Relaxed structures from a DFT study of the aqueous oxidation of the Si-Sb bond of Si(OH)3-SbH2 (a cluster model of antimony-doped silicon) by peracetic acid; 3 further explicit waters

They can include metastable forms and fragments. Learned potentials proposed many of the starting structures.

The reactants' complex (2 C, 15 H, 9 O, 1 Sb and 1 Si atoms, singlet), relaxed in B3LYP-D4 in a continuum of water:
28
pbc="F F F"
O -0.006 -1.597 -0.006
Si 0.893 -1.725 1.37
O 0.6 -3.259 1.913
O 2.48 -1.664 0.961
Sb 0.335 0.154 3.066
O -0.942 1.617 0.369
O -1.934 1.784 -0.65
C -2.653 0.667 -0.879
C -3.759 0.94 -1.851
O -2.43 -0.402 -0.343
O 1.291 1.666 -1.009
O 1.032 -0.633 -2.359
O 3.394 0.838 0.572
H -0.871 -1.125 0.001
H 1.058 -3.543 2.719
H 2.866 -0.757 0.813
H -1.271 -0.436 3.236
H 0.886 -0.853 4.349
H -0.086 1.662 -0.171
H -3.767 0.142 -2.607
H -4.711 0.898 -1.297
H -3.657 1.923 -2.326
H 1.398 2.443 -1.579
H 1.243 0.876 -1.616
H 1.875 -1.06 -2.575
H 0.704 -1.1 -1.554
H 3.362 1.305 1.421
H 2.671 1.239 0.033

The products' complex (2 C, 15 H, 9 O, 1 Sb and 1 Si atoms, singlet), relaxed in B3LYP-D4 in a continuum of water:
28
pbc="F F F"
O -2.303 1.451 -1.715
Si -1.202 0.249 -1.736
O -1.68 -0.785 -2.912
O 0.272 0.907 -2.035
Sb -1.784 -2.366 0.357
O -1.103 -0.526 -0.295
O 1.845 -0.329 1.413
C 1.191 0.569 1.941
C 1.71 1.433 3.053
O -0.047 0.853 1.582
O 1.973 -1.084 -1.241
O 0.263 -2.723 -2.723
O -1.737 3.006 0.482
H -2.2 2.08 -0.958
H -1.074 -1.564 -2.992
H 1.026 0.302 -1.838
H -0.197 -2.844 0.816
H -2.065 -1.724 1.928
H -0.396 0.247 0.836
H 1.633 2.491 2.759
H 2.751 1.18 3.287
H 1.079 1.293 3.944
H 1.892 -0.908 -0.274
H 2.924 -1.123 -1.424
H 0.915 -2.258 -2.149
H -0.058 -3.463 -2.185
H -1.138 2.452 1.017
H -2.493 3.184 1.063

An intermediate (2 C, 15 H, 9 O, 1 Sb and 1 Si atoms, singlet), relaxed in B3LYP-D4 in a continuum of water:
28
pbc="F F F"
O -2.668 0.028 -0.057
Si -1.298 0.858 0.092
O -0.629 1.396 -1.275
O -1.471 1.991 1.218
Sb 0.524 -0.749 1.088
O -3.137 -1.5 -2.13
O 1.934 1.071 1.455
C 1.771 2.11 2.186
C 3.029 2.839 2.601
O 0.652 2.528 2.577
O -0.714 -2.694 -1.921
O 0.313 -0.385 -2.956
O -0.507 -2.518 0.723
H -2.857 -0.535 -0.873
H -0.289 0.738 -1.961
H -0.653 2.222 1.774
H 0.723 -1.033 2.727
H 1.893 -1.229 0.255
H -2.29 -2.013 -2.173
H 3.535 2.241 3.377
H 3.718 2.925 1.749
H 2.799 3.831 3.008
H -0.608 -2.72 -0.925
H -0.477 -3.574 -2.25
H -0.011 -1.264 -2.635
H -0.051 -0.291 -3.85
H -0.058 -3.276 1.131
H -3.173 -0.995 -2.956

An intermediate (2 C, 15 H, 9 O, 1 Sb and 1 Si atoms, singlet), relaxed in B3LYP-D4 in a continuum of water:
28
pbc="F F F"
O 1.149 -2.381 -0.992
Si 1.115 -1.029 -0.121
O 2.354 -1.08 0.929
O 0.782 0.37 -0.75
Sb -0.977 -1.443 1.548
O -0.638 -2.837 -2.849
O 2.532 1.376 1.993
C 2.027 2.431 1.592
C 2.211 3.738 2.309
O 1.277 2.51 0.518
O -1.641 1.072 -1.621
O -2.549 -2.306 0.689
O -2.704 -1.371 -1.882
H 0.462 -2.558 -1.711
H 2.506 -0.197 1.366
H -1.526 1.546 -2.458
H -1.7 -0.096 2.271
H -0.858 -2.513 2.844
H -0.891 -3.773 -2.863
H 1.236 4.069 2.7
H 2.559 4.506 1.602
H 2.923 3.63 3.135
H -1.453 -2.35 -2.562
H -0.719 0.833 -1.324
H -2.375 -0.43 -1.84
H -2.65 -1.979 -0.241
H -3.57 -1.34 -2.317
H 1.119 1.603 0.035

An intermediate (2 C, 15 H, 9 O, 1 Sb and 1 Si atoms, singlet), relaxed in B3LYP-D4 in a continuum of water:
28
pbc="F F F"
O -1.967 -1.966 0.749
Si -0.981 -1.679 -0.574
O -1.219 -3.233 -1.292
O 0.672 -1.961 -0.371
Sb -1.862 -0.457 -2.748
O -0.668 0.104 -0.007
O 0.141 0.311 1.217
C -0.6 0.518 2.315
C 0.264 0.899 3.481
O -1.813 0.408 2.343
O 2.866 -0.415 -0.643
O 2.306 1.865 -1.855
O -0.019 2.272 -1.163
H -2.142 -1.178 1.295
H -2.145 -3.46 -1.453
H 0.928 -2.868 -0.599
H -2.617 0.898 -2.007
H -3.325 -1.358 -2.672
H -0.322 1.384 -0.729
H 0.124 1.977 3.663
H 1.326 0.702 3.289
H -0.078 0.352 4.37
H 2.035 -0.946 -0.523
H 3.202 -0.265 0.254
H 2.904 2.549 -1.516
H 2.56 1.011 -1.385
H 1.01 2.129 -1.488
H -0.578 2.409 -1.949

An intermediate (2 C, 15 H, 9 O, 1 Sb and 1 Si atoms, singlet), relaxed in B3LYP-D4 in a continuum of water:
28
pbc="F F F"
O -1.834 2.196 -1.203
Si -0.308 1.797 -0.892
O 0.111 1.596 0.642
O 0.675 2.71 -1.769
Sb -0.004 -0.696 -1.809
O 1.192 -1.597 -0.488
O -2.384 -0.683 1.983
C -1.284 -1.283 1.916
C -1.239 -2.788 2.08
O -0.168 -0.698 1.683
O -3.541 1.232 0.505
O 3.226 2.231 -1.64
O 3.553 -0.179 -0.435
H -2.541 1.83 -0.575
H -0.073 0.706 1.134
H 3.789 -0.079 0.5
H -1.312 -1.753 -1.874
H 0.889 -1.031 -3.19
H 0.807 -1.413 0.409
H -1.134 -3.236 1.077
H -0.36 -3.09 2.668
H -2.158 -3.172 2.542
H -3.067 0.555 1.059
H -4.274 0.753 0.088
H 3.692 2.884 -1.095
H 1.676 2.554 -1.711
H 2.717 -0.708 -0.431
H 3.355 1.362 -1.174

A reactant or product on its own (5 H, 4 O, 1 Sb and 1 Si atoms, singlet), relaxed in B3LYP-D4 in a continuum of water:
11
pbc="F F F"
O -1.96 0.612 -0.974
Si -0.591 -0.061 -0.355
O -0.926 -1.194 0.787
O 0.192 -0.979 -1.47
O 0.261 1.192 0.19
Sb 2.029 1.417 1.203
H -2.617 0.015 -1.363
H -1.365 -0.905 1.6
H 0.501 -0.546 -2.279
H 1.629 0.231 2.39
H 2.847 0.218 0.271
